NiAl (CsCl structure) Σ3 (111)[1-10] STGB containing Ni substituted for Al, 1.76 solute atoms per nm² / RPBE (remark: not checked against measurements) / ΔE_seg, most stable site, referenced to the like site in bulk NiAl (negative for binding): -0.04 eV